Simulation summary

formula, symmetry, case, method, remark, result
CCN(ads) → CN(ads) + C(ads) on mixed-terminated (Al/Co) CoAl(110), -, -, rev-vdW-DF2, -, C-C distance in the transition state (breaking bond) 1.68 Å; magnitude of the transition state's imaginary frequency (rigid slab) 322 cm-1; net Bader charge on the adsorbate in the transition state -1.65 e; zero-point correction to the forward barrier -0.05 eV
Pca2₁ ZrO₂ with Ga on 3.12% and Nb on 3.12% of the cation sites, -, "stress-free, one quasi-random Zr30GaNbO64 cell, uniform polarization reversal through the tetragonal structure", r2SCAN meta-GGA, the same calculation in r2SCAN+rVV10 missed its lab check; real films switch at far lower fields, intrinsic coercive field from the path's steepest slope (forward) 6.4 MV/cm; intrinsic coercive field from the path's steepest slope (backward) 7.1 MV/cm
"a rearranged form of amorphous SiO2 with OH, after adsorbing 2.8 HF per nm²", -, 1.45 nm² cell, r²SCAN+rVV10, "a rebuilt layer, which a real surface needn't reach; one patch of a glass that a learned potential made", mean Bader charge before the modification (surface O bonded to 1 H of the added atoms) -1.68 e; mean Bader charge after the modification (surface O bonded to 1 H of the added atoms) -1.48 e; mean length of the intact back bonds to Si before the modification (surface O bonded to 1 H of the added atoms) 1.628 Å; mean length of the intact back bonds to Si after the modification (surface O bonded to 1 H of the added atoms) 1.623 Å
amorphous AlF₃, -, "top Al atom (originally bonded to 5 F) carrying 1 CH3 (the surface has 1 F fewer), 1.39 nm² cell", r²SCAN+rVV10, one site of one small amorphous model, Bader charge of the Al atom 2.56 e; total Bader charge of the ligands -0.73 e; outward displacement of the Al atom 0.08 Å; length of the Al atom's shortest bond to the surface 1.82 Å; number of the Al atom's remaining bonds to the surface 4
gaseous NbCl5(PH3), -, name: pentachloro(phosphine)niobium, ωB97M-V//ωB97X-D3(BJ), DFT may falsely share the charge between the ion's pieces, change in the cation's energy on relaxing from the neutral's geometry (the cation is in loosely held pieces) -1.13 eV
hexagonal CuSe, -, r2SCAN structure, r2SCAN meta-GGA, -, "product ρλ of resistivity and mean free path (constant mean free path, along a) 17.7 ×10⁻¹⁶ Ω m²; product ρλ of resistivity and mean free path (constant mean free path, along c) 114 ×10⁻¹⁶ Ω m²; product ρλ of resistivity and mean free path (constant mean free path, from the conductivity's mean over directions) 24.6 ×10⁻¹⁶ Ω m²"
amorphous InGaZnO4 of low density (4.75 g/cm³), -, "Zn atom (bonded to 4 O; 3.88 Å from the defect) at an O vacancy (charge +2; the missing O was bonded to 2 In and 1 Ga; nearest metals In at 2.1 Å, In at 2.3 Å, Ga at 2.7 Å, Ga at 3.3 Å and Ga at 3.9 Å)", LAK on r²SCAN geometries, such values missed their lab check; a learned potential made the glass, quadrupole coupling C_Q of ⁶⁷Zn -25.9 MHz
the 180° domain wall on (21-30) in wurtzite Al0.870Sc0.130N, -, "an IDB* with a kink every 2½ cells, whose step moves those kinks, one random arrangement of 216 sites", LDA on r²SCAN+rVV10 geometries, not checked against measurements, wall energy 248 mJ/m²
HfCl₄* on diamond(100)-2×1 with singly H-terminated dimer atoms, -, "coverage 0.99 per nm², intact", ωB97M-V//r²SCAN+rVV10, not checked against measurements, adsorption energy (negative if bound) -0.47 eV
SiH₄ on Si/Ru(0001) at an Si precoverage of 11.8 atoms/nm², -, 1.02 nm² cell, rev-vdW-DF2, an adsorbed state may be short-lived; the layer has a lower arrangement that the search missed, net Bader charge on the adsorbate -0.02 e; work function change on adsorption -0.13 eV; highest harmonic wavenumber of the adsorbate 2180 cm-1
elementary step CH₃C(CH₂)CH₃* + O* → CH₃C(CH₂)CH₂* + OH* on Mo(111), -, -, harmonic transition-state theory on optB88-vdW//rev-vdW-DF2, the same calculation in rev-vdW-DF2 missed its lab check on barriers, "log10 of the forward rate constant in s⁻¹ (200 °C, per site at unit coverages) 5.5; log10 of the forward rate constant in s⁻¹ (300 °C, per site at unit coverages) 6.8; log10 of the forward rate constant in s⁻¹ (400 °C, per site at unit coverages) 7.6; log10 of the backward rate constant in s⁻¹ (300 °C, per site at unit coverages) 7.9"
dissociation of adsorbed MoOI₄ into MoOI₃* and I* on Si-terminated t-MoSi₂(112) (tetragonal), -, -, harmonic transition-state theory on r²SCAN+rVV10//rev-vdW-DF2, the same calculation in rev-vdW-DF2 missed its lab check on barriers, "log10 of the backward rate constant in s⁻¹ (300 °C, per site at unit coverages) -0.8; log10 of the reaction probability per collision from the gas (300 °C) 0.0"
beta-Ga₂O₃, C2/m, "Naᵢ, with the pure elements as reservoirs", r²SCAN with HSE06 band edges, a lower state may be missing; not checked against measurements, formation energy with Fermi level in mid gap 0.22 eV; most stable charge with Fermi level in mid gap 1 e
ZrAl, Cmcm, 0.2 at.% excess Zr, PBEsol + dilute-defect thermodynamics, the same calculation in r2SCAN missed its lab check on diffusion in compounds, "effective activation energy at 300 °C of diffusion by the Al vacancy, formation plus migration (along c) 2.56 eV; effective activation energy at 300 °C of diffusion by the Zr vacancy, formation plus migration (along c) 4.99 eV; effective activation energy at 300 °C of diffusion by the Al antisite-vacancy pair, formation plus migration (along c) 7.03 eV; effective activation energy at 300 °C of diffusion by the Zr antisite-vacancy pair, formation plus migration (along c) 2.07 eV; effective activation energy at 300 °C of diffusion by the Al interstitial, formation plus migration (along c) 4.30 eV; effective activation energy at 300 °C of diffusion by the Zr interstitial, formation plus migration (along c) 3.53 eV"
bare TiN(100), -, "reaction [C5H8O2]H* + RuO4 → [C5H8O2]ORuO2(OH)* at a full inhibitor layer of pivalic acid (bound by tBuCOOH → C5H9O2* + ½ H2; 3.9 per nm²), 1.78 nm² cell, gas at 10 Pa", transition-state theory on optB88-vdW//r²SCAN+rVV10, "not checked against measurements; an unconfirmed saddle; each molecule is taken to wait as the bound ion; its electronic state is in doubt; the adsorbed precursor is ionized, so this holds only at about one per cell; the reference layer relaxed to a lower form; with estimated vibrations", log10 of the rate constant of the reaction from the adsorbed state in s⁻¹ (250 °C) -3.3
amorphous In-Ga-Zn oxide (In:Ga:Zn = 1:3:2), -, "Ga atom (bonded to 3 O; to 4 O without the defect; 2.42 Å from the defect) at an O vacancy holding one H (charge +1; as H on metal; the missing O was bonded to 2 Ga and 1 Zn; nearest metals Ga at 1.9 Å, Zn at 1.9 Å, Ga at 2.4 Å, Ga at 3.7 Å and Zn at 3.9 Å)", r2SCAN meta-GGA, "not checked against measurements; a learned potential made the glass; without the cell's charged background, about 0.2 eV higher per unit of positive charge; with the core hole its sign may differ", initial-state Ga 1s binding-energy shift (relative to its element's mean in the defect-free film) 0.97 eV; initial-state Ga 1s binding-energy shift (relative to the same atom without the defect) 1.22 eV